First-principles data

Compound  Space group  System  Method  Remark  Result
LiAuH2  R-3m  +3% uniaxial strain along [0001]  mBEEF  -  total energy per atom referenced to zero strain 1.468 meV per atom; uniaxial stress (+ tensile, − compressive) 2.546 GPa
trigonal Se  P3_121  +4.5% biaxial strain in the (0001) plane, other dimensions held  PET-OMat-S+D3(BJ) (machine-learned potential)  -  total energy per atom referenced to zero strain 11.71 meV per atom; half-trace of the in-plane stress tensor (compression negative) 1.395 GPa
Mg2Cd3Se5  I-4m2  +1% biaxial strain in the (001) plane, other dimensions held  GGA-PBEsol  -  total energy per atom referenced to zero strain 1.785 meV per atom; half-trace of the in-plane stress tensor (compression negative) 1.026 GPa
Mg3Zn2Te5  I-4m2  +1.5% uniaxial strain along [001]  r²SCAN  -  total energy per atom referenced to zero strain 0.721 meV per atom; uniaxial stress (+ tensile, − compressive) 0.496 GPa
hexagonal ZnTe  P6_3mc  +1.5% uniaxial strain along [11-20]  Stillinger-Weber (force field)  -  total energy per atom referenced to zero strain 1.143 meV per atom; uniaxial stress (+ tensile, − compressive) 0.892 GPa
Pb3CdTe4  Pmmm  -2% biaxial strain in the (001) plane  GGA-PBEsol  doubtful  total energy per atom referenced to zero strain 7.386 meV per atom
rock-salt MgTe  -  +3% biaxial strain in the (111) plane  GGA-PBEsol  -  total energy per atom referenced to zero strain 13.68 meV per atom; half-trace of the in-plane stress tensor (compression negative) 2.730 GPa
AgSn2  Fm-3m  +1.6% biaxial strain in the (111) plane  HSE  doubtful  total energy per atom referenced to zero strain 0.453 meV per atom
Na2YBiTe4  P2/m  +2% biaxial strain in the (100) plane, other dimensions held  WC  -  total energy per atom referenced to zero strain 5.284 meV per atom; half-trace of the in-plane stress tensor (compression negative) 1.245 GPa
SiTe2  Ibam  -0.75% biaxial strain in the (001) plane  vdW-DF3-opt1  -  total energy per atom referenced to zero strain 0.397 meV per atom; half-trace of the in-plane stress tensor (compression negative) -0.259 GPa
ZrSSe  P2_1/m  +1.5% biaxial strain in the (100) plane, other dimensions held  rVV10  -  total energy per atom referenced to zero strain 4.767 meV per atom; half-trace of the in-plane stress tensor (compression negative) 1.996 GPa
Si7C  Pmm2  +2.4% uniaxial strain along [010]  LDA  -  total energy per atom referenced to zero strain 4.946 meV per atom; uniaxial stress (+ tensile, − compressive) 3.958 GPa